formula & space group & system & experimental value & functional & result \\
\hline
Cs$_{2}$O$_{3}$SSc$_{2}$ & R-3m & - & - & PW91 & electron band mass 0.41 mₑ \\
CdSiMoO6 & P312 & - & - & LAK & V/N 11.5 Å³/atom \\
copper(I) sulfide (Cu$_{2}$S) & Pn-3m & - & Cu2S (α, orthorhombic): hole mass 1.8 m_e & WC & harmonic mean of the directional hole effective masses 0.525 mₑ \\
Zr3Al3C5 & P63/mmc & +3% uniaxial strain along [0001], other dimensions held & - & PBEsol & D(E) averaged from about 0.4 eV below to about 0.4 eV above E$_{F}$ 0.096 states/eV per atom; energy relative to the unstrained structure 11.75 meV per atom; uniaxial stress (+ tensile, − compressive) 10.10 GPa \\